{"compound": "InGaAl2N4", "space_group": "I-42m", "system": "neutral Ga vacancy, 32-atom cell", "method": "r²SCAN+rVV10", "net spin moment of the cell [μB]": 3, "largest spin moment on one atom [μB]": 0.489}
{"compound": "CuBiIn4Se8", "space_group": "R3m", "system": "neutral In vacancy (4-fold site), 28-atom cell", "method": "r²SCAN+D3(BJ)-ATM", "remark": "doubtful: the moment doesn't fit the electron count, so bands are partly filled on this k-mesh", "net spin moment of the cell [μB]": 0.782, "largest spin moment on one atom [μB]": 0.137}
{"compound": "InNbO4", "space_group": "P2/c", "system": "Zr substituting for In, 1 in 4", "method": "HSE06", "remark": "doubtful", "net spin moment of the cell [μB]": 0.002, "largest spin moment on one atom [μB]": 0.103}
{"compound": "CeH2P2O6", "system": "Ta replacing Ce in a sheet, 1 in 4", "method": "GAM", "net spin moment of the cell [μB]": 1, "largest spin moment on one atom [μB]": 0.402}
{"compound": "CsAgCdTe2", "space_group": "I-4m2", "system": "Bi substituting for Te, 10% Bi", "method": "vdW-DF-C09", "net spin moment of the cell [μB]": 0.969, "largest spin moment on one atom [μB]": 0.346}
{"compound": "Sr2Ru3O8", "space_group": "C2/m", "system": "neutral Sr vacancy, 26-atom cell", "method": "HSE03", "net spin moment of the cell [μB]": 10, "largest spin moment on one atom [μB]": 1.481}
{"compound": "Y3TaO7", "space_group": "P-1", "system": "Cl substituting for O (site 1 of 7), 1 in 28", "method": "PBEsol", "net spin moment of the cell [μB]": 1, "largest spin moment on one atom [μB]": 0.289}
{"compound": "SiO2", "space_group": "I-42d", "system": "Li replacing Si, 12.5% Li", "method": "LDA", "net spin moment of the cell [μB]": 3, "largest spin moment on one atom [μB]": 0.585}
{"compound": "zinc blende InP", "system": "Pd replacing In, 1 in 16", "method": "MS-B86bl", "remark": "doubtful: the moment doesn't fit the electron count, so bands are partly filled on this k-mesh", "net spin moment of the cell [μB]": 1.889, "largest spin moment on one atom [μB]": 0.556}
{"compound": "Mg2CdHgTe4", "space_group": "I-4", "system": "Sb replacing Te, 1 in 16", "method": "LDA", "remark": "doubtful: the moment doesn't fit the electron count, so bands are partly filled on this k-mesh", "net spin moment of the cell [μB]": 0.827, "largest spin moment on one atom [μB]": 0.153}
{"compound": "LiLa2FeO6", "space_group": "R-3", "system": "Cr replacing Fe, 1 in 4", "method": "r2SCAN", "remark": "not the ground state", "net spin moment of the cell [μB]": 10, "largest spin moment on one atom [μB]": 2.465}
{"compound": "ordered Ga0.6Al0.4N", "space_group": "Imm2", "system": "Cd replacing Ga (site 1 of 2), 1 in 15", "method": "r²SCAN+rVV10", "net spin moment of the cell [μB]": 1, "largest spin moment on one atom [μB]": 0.264}
{"compound": "MoIr2Co", "space_group": "Amm2", "system": "neutral Ir vacancy (site 2 of 3), 32-atom cell", "method": "HSE06", "remark": "doubtful", "net spin moment of the cell [μB]": 12.02}
{"compound": "CaPuO4", "space_group": "R-3m", "system": "neutral O vacancy (10-fold site), 24-atom cell", "method": "PBEsol+U", "net spin moment of the cell [μB]": 10, "largest spin moment on one atom [μB]": 3.391}
{"compound": "corundum-type In2S3", "system": "Ti replacing In, 1 in 16", "method": "PBEsol", "net spin moment of the cell [μB]": 0.926, "largest spin moment on one atom [μB]": 0.562}
{"compound": "LuSb2O4Cl", "space_group": "P4/mmm", "system": "N replacing O, 1 in 16", "method": "HSE06", "remark": "doubtful", "net spin moment of the cell [μB]": 0.250, "largest spin moment on one atom [μB]": 0.072}
{"compound": "Ni2SiO4 spinel", "system": "W replacing Ni, 25% W", "method": "BEEF-vdW", "remark": "doubtful: the moment doesn't fit the electron count, so bands are partly filled on this k-mesh", "net spin moment of the cell [μB]": 6.43, "largest spin moment on one atom [μB]": 1.485}
{"compound": "eulytite (Bi4Si3O12)", "system": "Be replacing Si, 1 in 6", "method": "Hartree-Fock", "net spin moment of the cell [μB]": 2, "largest spin moment on one atom [μB]": 0.295}
{"compound": "Mg3Cd2Zn3Se8", "space_group": "Pm", "system": "Sb substituting for Se (site 7 of 8), 1 in 16", "method": "r2SCAN", "remark": "doubtful: the moment doesn't fit the electron count, so bands are partly filled on this k-mesh", "net spin moment of the cell [μB]": 0.778, "largest spin moment on one atom [μB]": 0.277}
{"compound": "CaNiN", "space_group": "P4_2/mmc", "system": "Cu replacing Ni, 1 in 8", "method": "r2SCAN", "remark": "doubtful", "net spin moment of the cell [μB]": 3.325}
{"compound": "Sr2ZrMnO6", "space_group": "Fm-3m", "system": "K replacing Sr, 1 in 8", "method": "PBEsol", "remark": "not the ground state", "net spin moment of the cell [μB]": 11, "largest spin moment on one atom [μB]": 2.282}
{"compound": "ZnWO4", "space_group": "P2/c", "system": "Zr replacing W, 1 in 8", "method": "PBEsol", "net spin moment of the cell [μB]": 2, "largest spin moment on one atom [μB]": 0.228}
{"compound": "FeGe3", "space_group": "P-1", "system": "neutral Ge vacancy (site 2 of 3), 32-atom cell", "method": "LDA", "net spin moment of the cell [μB]": 0.001, "largest spin moment on one atom [μB]": 0.001}
{"compound": "Al7P2AsSb4", "space_group": "R3m", "system": "Ge replacing Sb (site 1 of 4), 1 in 16", "method": "N12", "remark": "doubtful: the moment doesn't fit the electron count, so bands are partly filled on this k-mesh", "net spin moment of the cell [μB]": 0.547, "largest spin moment on one atom [μB]": 0.054}